Computed values

| formula | symmetry | system | method | remark | width-normalized ballistic conductance [G₀/nm] | ballistic conductance normalised to cross-sectional area [×10¹⁵ S/m²] | ballistic conductance per unit area normalised by its bulk value | relative conductivity σ/σ_bulk (constant-τ approximation, same τ for both) | ballistic conductance relative to the clean film along the same crystal direction |
|---|---|---|---|---|---|---|---|---|---|
| WC | P-6m2, no. 187 | unsupported 0.71-nm-thick nanosheet with (0001) faces, made, 5 atomic layers, W-terminated on both sides, ordered O adlayer of 6.8 atoms/nm² on the top surface, T = 300 K, transport along [1-100] | PBEsol on rescaled r2SCAN geometries | not checked against measurements | 4.59 | 0.503 | 1.66 | 1.52 | 0.804 |